First-principles data

HSEsol gives the (10-10) facet of Sc2S (P63/mmc) (11.9 Å thick film) a calculated E_gap of 0.00 eV.

PBEsol gives the (100) surface of TiRhPtZn (I-4m2) (8.0 Å film) a calculated E_gap of 0.00 eV.